{"compound": "the reaction Ni(iPr-amd)2* → Ni(CH3CH(CH2)NC(CH3)NCH(CH3)CH3)(iPr-amd)* + H* on Al/Ni-terminated NiAl(110)", "system": "iPr-amd: N,N'-diisopropylacetamidinate", "method": "rev-vdW-DF2", "remark": "this method missed its lab check", "activation energy from the adsorbed reactant [eV]": 0.97, "TS energy vs. gas-phase reactant [eV]": -1.10}
{"compound": "the reaction PH* → H* + P* on Ni/Si-terminated NiSi(010) (axes b < a < c)", "method": "r²SCAN+rVV10//rev-vdW-DF2", "remark": "the same calculation in rev-vdW-DF2 missed its lab check", "activation energy from the adsorbed reactant [eV]": 0.21}